Simulation summary

PdCuSbO (space group #129); MACE-MPA-0 (machine-learned potential); elastic tensor component C44 9.97 GPa; Poisson's ratio from the Hill-averaged bulk and shear moduli 0.342
ordered Sr₀.₈Ba₀.₂Te (space group #139); MACE-MPA-0 (machine-learned potential); elastic tensor component C44 15.52 GPa; Poisson's ratio from the Hill-averaged bulk and shear moduli 0.238; longitudinal sound velocity v_l (polycrystalline) 3.587 km/s; polycrystalline transverse sound velocity 2.104 km/s; Debye temperature from elastic constants 204.4 K
LaSc₂Al₃ (space group #123); PET-OMat-S (machine-learned potential); elastic tensor component C44 69.43 GPa; Poisson's ratio from the Hill-averaged bulk and shear moduli 0.303
Mg₂CdZnSe₄ (space group #121); PET-OMAD-S (machine-learned potential); elastic tensor component C44 21.64 GPa; Poisson's ratio from the Hill-averaged bulk and shear moduli 0.358; longitudinal sound velocity v_l (polycrystalline) 4.043 km/s; polycrystalline transverse sound velocity 1.899 km/s; Debye temperature from elastic constants 215.9 K
RbNaPH (space group #156); MACE-MPA-0 (machine-learned potential); elastic tensor component C44 7.43 GPa; Poisson's ratio from the Hill-averaged bulk and shear moduli 0.259; longitudinal sound velocity v_l (polycrystalline) 3.674 km/s; polycrystalline transverse sound velocity 2.095 km/s; Debye temperature from elastic constants 238.4 K
Mg₂Pd₃Sb (space group #164); PET-OMat-S (machine-learned potential); elastic tensor component C44 26.05 GPa; Poisson's ratio from the Hill-averaged bulk and shear moduli 0.366; longitudinal sound velocity v_l (polycrystalline) 4.210 km/s; polycrystalline transverse sound velocity 1.932 km/s; Debye temperature from elastic constants 252.0 K
Ba₃As₂Sb (space group #189); PET-OMAD-S+D3(BJ) (machine-learned potential); elastic tensor component C44 20.96 GPa; Poisson's ratio from the Hill-averaged bulk and shear moduli 0.314; longitudinal sound velocity v_l (polycrystalline) 3.242 km/s; polycrystalline transverse sound velocity 1.689 km/s; Debye temperature from elastic constants 171.4 K
PdCuIn₂ (space group #123); PET-OMat-S (machine-learned potential); elastic tensor component C44 35.30 GPa; Poisson's ratio from the Hill-averaged bulk and shear moduli 0.394; longitudinal sound velocity v_l (polycrystalline) 3.568 km/s; polycrystalline transverse sound velocity 1.490 km/s; Debye temperature from elastic constants 192.4 K